Calculated properties

GaAl2NP2 (space group #44) by hybrid DFT (HSE06) → theoretical VBM–CBM gap 1.3 eV